Calculated properties

Formula & Symmetry & System & Theory & Remark & Computed band-gap energy [eV] \\
\hline
MgIr2In & Fm-3m & (110) slab, d_slab = 8.9 Å & DFT-PBEsol & - & 0.00 \\
CaMg2Tl4Al2 & C2/m & - & WC & - & 0.00 \\
HfNbTaTiC4 & P-1 & - & DFT-HSE06 & - & 0.00 \\
Li2BrI & Cm & (010) slab, d_slab = 10.8 Å & DFT-HSE06 & - & 5.50 \\
CuMnBiSe3 & P21/m & (010) slab, d_slab = 3.9 Å & DFT-r2SCAN & not the ground state & 0.94 \\
Y2Ni3Cu & P63/mmc & (10-10) surface, 4.4 Å film & DFT-HSE06 & - & 0.00 \\
La3GeS2 & P-3m1 & (11-20) slab, d_slab = 4.2 Å & DFT-r2SCAN & - & 0.00 \\
CoGa2Al6 & P-62m & (10-10) slab, d_slab = 11.8 Å & DFT (LDA) & - & 0.00 \\